Simulation summary

r2SCAN+U gives W3O8 in C2/m a max. atomic moment of 0.85 μB, a volume magnetization μ0M of 0.00 T and an energy change from FM to the most stable non-FM ordering of -30 meV per magnetic atom.
DFT-r2SCAN predicts that La5RuTl2 in Pbam has a ρ_calc of 7.82 g/cc, a ΔE vs. competing phases of -5 meV/atom, an E_coh of 4.22 eV atom⁻¹ and an electronic DOS g(EF) of 0.93 per eV per atom.
r2SCAN+U predicts that blossite (Cu2V2O7) has a compression modulus of 81 GPa. Experimentally, Cu2V2O7 (phase not stated) has a bulk modulus of 64 GPa.
DFT-r2SCAN predicts that LiCo5Mn6Si12N24 in P1 has a ρ_calc of 4.35 g/cc, a ΔE vs. competing phases of 41 meV/atom, an E_coh of 5.39 eV atom⁻¹ and an electronic DOS g(EF) of 0.23 per eV per atom.
r2SCAN+U predicts that Sr2CuTaO6 in I4/m has a net magnetic moment μ of 0.00 Bohr magnetons per atom.
DFT-r2SCAN predicts that the (100) surface of Mn3CoNi2 in C2/m has a γ_surf of 1.75 J/m².
DFT-r2SCAN predicts that Re4Os5B in P-6m2 has an enthalpy of formation of -0.12 eV atom⁻¹.
DFT-r2SCAN predicts that the (011) surface of Cs3MgInSn3 in Pnma has a γ_surf of 0.16 J/m².